Within rev-vdW-DF2, AuC2N3 (Cmcm, #63) is found to have a computed VBM–CBM gap of 2.12 eV.

Within TASK, SrLi2SiTe4 (I222, #23) is found to have a computed VBM–CBM gap of 1.66 eV.